DFT results

According to r2SCAN molecular dynamics, the recoil ejection of SiH from the surface of HBr-modified Si(100) (0.8 HBr nm⁻² added to the bare p(2×2) buckled-dimer surface) (one run with SiH recoiling as a unit at an initial 8.174 eV along the outward normal, bound to the surface by 3 Si–Si bonds, its Si starting 2.02 Å below the uppermost atom, 1.18 nm² supercell at 0 K) has a sphere-integrated magnetic moment on the SiH fragment after 7.47 fs of 0.00 μB, a sphere-integrated magnetic moment on the SiH fragment after 15.62 fs of 0.00 μB, a sphere-integrated magnetic moment on the SiH fragment after 26.1 fs of 0.00 μB, a sphere-integrated magnetic moment on the SiH fragment after 39.28 fs of 0.29 μB, a sphere-integrated magnetic moment on the SiH fragment after 56.06 fs of 0.24 μB and a sphere-integrated magnetic moment on the SiH fragment after 76.09 fs of 0.24 μB.